Simulation summary

[RPBE] Hf diffusion along the (10-11)[1-210] symmetric tilt grain boundary in hcp Ru (remark: the same calculation in r2SCAN missed its lab check): migration barrier of the pair of substitutional Hf and a vacancy on Ru sites (along [1-210]) = 1.92 eV, migration barrier of the pair of substitutional Hf and a vacancy on Ru sites (along [10-1-2]) = 2.70 eV